DFT results

PET-OMat-S (machine-learned potential) gives trigonal TiMoGeC3 (P3m1, No. 156) (lattice parameters set to TiMoSiC3 values) (remark: without LO-TO splitting) a highest-frequency Γ mode without LO–TO splitting of 751 cm⁻¹.
r²SCAN predicts that tetragonal In3SbSe2 (I4/mmm, No. 139) (uniaxial strain ε = +2.4% along [110]) (remark: without LO-TO splitting) has a highest-frequency Γ mode without LO–TO splitting of 157 cm⁻¹.
r²SCAN predicts that monoclinic Sc2In2YN5 (C2/m, No. 12) (remark: without LO-TO splitting) has a highest-frequency Γ mode without LO–TO splitting of 593 cm⁻¹.
GGA-PBEsol gives monoclinic CsAgF5 (C2/m, No. 12) (remark: without LO-TO splitting) a highest-frequency Γ mode without LO–TO splitting of 595 cm⁻¹.
r²SCAN predicts that Pt4Au (C2/m) (remark: without LO-TO splitting) has a highest-frequency Γ mode without LO–TO splitting of 178 cm⁻¹.
GGA-PBEsol predicts that rhombohedral Ba4CaTe5 (R-3m, No. 166) (remark: without LO-TO splitting) has a highest-frequency Γ mode without LO–TO splitting of 185 cm⁻¹.
SevenNet-l3i5 (machine-learned potential) predicts that orthorhombic TaIrRhNi (Pmmm, No. 47) (remark: without LO-TO splitting) has a highest-frequency Γ mode without LO–TO splitting of 217 cm⁻¹.
MACE-MPA-0 (machine-learned potential) gives Cd2GeSe4 (I-42m) (remark: without LO-TO splitting) a highest-frequency Γ mode without LO–TO splitting of 242 cm⁻¹.
GGA-PBEsol gives tetragonal Li2InGaO4 (I-4, No. 82) (pressurized to 3 GPa) (remark: without LO-TO splitting) a highest-frequency Γ mode without LO–TO splitting of 652 cm⁻¹.
GGA-PBEsol predicts that hexagonal RbAgTe (P63/mmc, No. 194) (remark: without LO-TO splitting) has a highest-frequency Γ mode without LO–TO splitting of 146 cm⁻¹.
rVV10 predicts that TiMo3S6Te2 (P3m1) (+3% biaxial strain in the (0001) plane) (remark: without LO-TO splitting) has a highest-frequency Γ mode without LO–TO splitting of 392 cm⁻¹.
GFN1-xTB (tight binding) gives trigonal Sn7Ge4Si (P3m1, No. 156) (remark: without LO-TO splitting) a highest-frequency Γ mode without LO–TO splitting of 266 cm⁻¹.
GAM gives hexagonal CaAgBi (P63mc, No. 186) (remark: doubtful: it relaxed to a cell whose proportions differ from the given one's by over 8%; without LO-TO splitting) a highest-frequency Γ mode without LO–TO splitting of 194 cm⁻¹.
PET-OMAD-S (machine-learned potential) gives tetragonal LuY4 (I4/m, No. 87) (remark: without LO-TO splitting) a highest-frequency Γ mode without LO–TO splitting of 129 cm⁻¹.
MACE-MPA-0 (machine-learned potential) predicts that trigonal VInSbF6 (P3, No. 143) (remark: without LO-TO splitting) has a highest-frequency Γ mode without LO–TO splitting of 416 cm⁻¹.
LDA predicts that trigonal HfSn2O6 (P-31m, No. 162) (uniaxial [0001] strain of +2.4%, laterally clamped) (remark: without LO-TO splitting) has a highest-frequency Γ mode without LO–TO splitting of 701 cm⁻¹.